Computed values

Q: What does DFT (r2SCAN) give for NaGaCr<sub>2</sub>O<sub>8</sub> (C2/m, no. 12) ((100) plane strained biaxially by +1.2%)?
A: The m<sub>e</sub>* is 2.42 m_e.

Q: What does AM05 give for MgGeO3 (R3) (R3 order with 88% unlike pairs)?
A: The m<sub>e</sub>* is 0.33 m_e.

Q: What does DFT (r2SCAN) give for MgHfO<sub>3</sub> (magnesium hafnate) (P4mm, no. 99)?
A: The m<sub>e</sub>* is 0.42 m_e.

Q: What does rev-vdW-DF2 give for Sn<sub>2</sub>SeTe (Pmn2<sub>1</sub>, no. 31) ([100] axis strained uniaxially by +1.6%)?
A: The m<sub>e</sub>* is 0.20 m_e.

Task: estimate the hybrid DFT (HSE06) result for BaBiPO<sub>6</sub> (P312, no. 149).
Answer: m<sub>e</sub>* 0.52 m_e

Q: What does DFT (PBEsol) give for Sb3P5O14 (P-1) (remark: doubtful)?
A: The m<sub>e</sub>* is 2.87 m_e.

Task: estimate the DFT (PBEsol) result for Si<sub>2</sub>CN<sub>4</sub> (Aea2, no. 41) ((010) plane strained biaxially by -4.5%).
Answer: m<sub>e</sub>* 0.77 m_e

Task: estimate the DFT (r2SCAN) result for titanite-type CaSi2O5 (C2/c).
Answer: m<sub>e</sub>* 0.46 m_e

Task: estimate the DFT (PBEsol) result for SrNb2O6 (P-31m) (-0.8% biaxial strain in the (0001) plane).
Answer: m<sub>e</sub>* 1.41 m_e

Task: estimate the hybrid DFT (HSE06) result for Rb<sub>2</sub>LaYO<sub>4</sub> (P2/m, no. 10).
Answer: m<sub>e</sub>* 0.61 m_e

Task: estimate the GLLB-SC result for MgHg2Zn3Te6 (Pmm2).
Answer: m<sub>e</sub>* 0.07 m_e

Q: What does hybrid DFT (HSE06) give for SbB<sub>3</sub>N<sub>4</sub> (Cm, no. 8)?
A: The m<sub>e</sub>* is 0.51 m_e.